Task: estimate the LDA result for tetragonal NiCuSn4 (P4/mmm, no. 123) ([110]–[001] shear strain: +3.6%).
Answer: density of states within about 0.2 eV of the Fermi level 0.360 states/eV per atom and shear stress 0.895 GPa